Computed values

r2SCAN+rVV10 run on rhombohedral Tl₃AsSe₃ in R3m finished: V_zz(Se) = 31.1 ×10²¹ V/m², η of the EFG at Se = 0.10
r²SCAN run on tetragonal SrNiPdSn₂ in I4̄m2 finished: calculated band-gap energy (incl. SOC) = 0.00 eV
r²SCAN run on tetragonal BaMg₂Zn₂ in I4/mmm finished: width of the energy range where the principal components of Re ε differ in sign = 0.00 eV, mean imaginary part of the interband dielectric function from 800 to 2500 nm = 24
r2SCAN+U shifted to the HSE06 gap run on trigonal MnScInF₆ in P312 finished: index of refraction at 589 nm for light polarized perpendicular to the c-axis = 1.63, refractive index for 589 nm light polarised parallel to the c-axis = 1.62
r²SCAN run on monoclinic Ag₅Ga in C2/m finished: Ag 4d orbital occupancy per atom = 9.8, normalized first moment of the occupied Ag 4d projected density of states about E_F = -4.98 eV, Ga 4s orbital occupancy per atom = 1.5, normalized first moment of the occupied Ga 4s projected density of states about E_F = -6.40 eV, Ga 4p orbital occupancy per atom = 2.6, normalized first moment of the occupied Ga 4p projected density of states about E_F = -3.31 eV
r2SCAN+rVV10 run on Sr2SnSbP in P21/m finished: stiffness coefficient c46 = -6.1 GPa
r2SCAN+rVV10 run on monoclinic Ba₂P₂Se₆ in P2₁/c finished: mean atoms-in-molecules (AIM) basin volume for Ba = 27.5 Å³, mean atoms-in-molecules (AIM) basin volume for P = 14.7 Å³, mean atoms-in-molecules (AIM) basin volume for Se = 33.6 Å³
r²SCAN run on Ba3Ga2Sn7 in P2/m finished: Sn 5s orbital occupancy per atom = 1.6, normalized first moment of the occupied Sn 5s projected density of states about E_F = -7.07 eV, Sn 5p orbital occupancy per atom = 2.8, normalized first moment of the occupied Sn 5p projected density of states about E_F = -2.56 eV
r2SCAN shifted to the HSE06 gap run on rhombohedral Sr₃GaN₃ in R3m finished: calculated energy difference ΔE (absorption onset minus band gap) = 0.34 eV, direct absorption onset at α = 10 μm⁻¹ = 3.33 eV, direct optical absorption coefficient α at λ = 589 nm = 0.11 per μm, ideal solar cell efficiency η (thickness L = 0.5 μm, direct absorption) = 14.9 %
r²SCAN run on tetragonal YZr₂Rh in P4mm finished: product of resistivity and electron mean free path along the least favourable axis = 17.7 ×10⁻¹⁶ Ω m², current spin polarization = 11 %
r²SCAN run on BiZnIn2O6 in R3 finished: first-order pressure coefficient of the electronic gap = -2.0 meV/GPa, calculated change in band gap per unit volumetric strain = 0.30 eV, calculated logarithmic volume derivative of the minimum direct bandgap = -0.34 eV, d ln μ/d ln V of the magnetic moment μ = 0.25, incompressibility K = 151 GPa
r²SCAN run on YBiSn2O7 in Imma finished: mean atoms-in-molecules (AIM) basin volume for Y = 12.7 Å³, mean atoms-in-molecules (AIM) basin volume for Bi = 17.2 Å³, mean atoms-in-molecules (AIM) basin volume for Sn = 10.0 Å³, mean atoms-in-molecules (AIM) basin volume for O = 13.6 Å³
HSE run on rhombohedral YO in R3̄m finished: calculated energy gap = 0.00 eV
r2SCAN+rVV10 run on C18H12O14Y2 in P-1 finished: stiffness coefficient c11 = 53.1 GPa, stiffness coefficient c12 = 27.9 GPa, stiffness coefficient c13 = 30.7 GPa, stiffness coefficient c22 = 59.3 GPa, stiffness coefficient c23 = 29.6 GPa, stiffness coefficient c33 = 94.8 GPa
r²SCAN run on orthorhombic La₂NiRu₂ in Immm finished: Ni quadrupolar coupling constant C_Q (absolute value) = 12.8 MHz, highest nuclear quadrupole resonance frequency of nickel = 7.00 MHz, V_zz(Ru) = -7.93 ×10²¹ V/m², η of the EFG at Ru = 0.77, Ru quadrupolar coupling constant C_Q (absolute value) = 88.3 MHz, highest nuclear quadrupole resonance frequency of ruthenium = 24.2 MHz
r2SCAN+U run on Fe6V12O35 in P1 finished: total magnetic moment per atom = 0.00 Bohr magnetons per atom
r²SCAN run on rhombohedral Sc₄CoRu₂In in R3̄m finished: Sc–Co nearest-neighbor distance = 2.65 Å, Sc–Ru nearest-neighbor distance = 2.73 Å, Sc–In nearest-neighbor distance = 2.90 Å
r2SCAN+rVV10 shifted to the HSE06 gap run on monoclinic Tl₂ThAs₂O₆ in C2/m finished: long-wavelength index of refraction = 2.05, ε_inf = 4.21, n at 589 nm = 2.12, birefringence Δn at long wavelengths = 0.064, birefringence (λ = 589 nm) = 0.064, Abbe number (ν_d) = 22
r²SCAN run on orthorhombic Ca₂LaZn₂ in Cmcm finished: La–Zn nearest-neighbor distance = 3.09 Å, Ca–Zn nearest-neighbor distance = 3.11 Å
r2SCAN+U run on triclinic W₂(HPO₄)₃(PO₄) in P1 finished: hole mass 13° off [110] = 4.9 m_e, hole mass 13° off [101] = 17 m_e, hole mass 13° off [11̄1̄] = 34 m_e
r²SCAN run on monoclinic LaHfTaN₃ in P2₁/m finished: mean imaginary part of the interband dielectric function from 800 to 2500 nm = 18
r²SCAN run on monoclinic Hf₂Ti₄Ge₃N₃ in C2/c finished: DOS at E_F with SOC = 0.48 per eV per atom
r2SCAN+U run on orthorhombic Sr₂VMoO₆ in Pmmm finished: ΔE_hull = 25 meV atom⁻¹, ρ = 5.67 g/cm3
r2SCAN+rVV10 run on monoclinic C₄H₂CoN₂O₅S in P2₁ finished: ΔH_f = -0.69 eV atom⁻¹